DFT results

GaN, P atom occupying a N lattice site next to a N interstitial (P(N)–N(i)), charge 0, spin 1/2, about Cs symmetry, nucleus: Ga with 4 N at 1.90 to 1.94 Å and 1 P at 2.67 Å, 2.67 Å from the atom with the most spin, mean of 2 alike by r2SCAN on HSE06 geometries (remark: the isotropic part lacks core polarization; in a test radical the isotropic part was over 25% off the all-electron value) -> ⁶⁹Ga isotropic hyperfine coupling 45.9 MHz, b(⁶⁹Ga) (axial hf term, A∥ = a + 2b) 7.84 MHz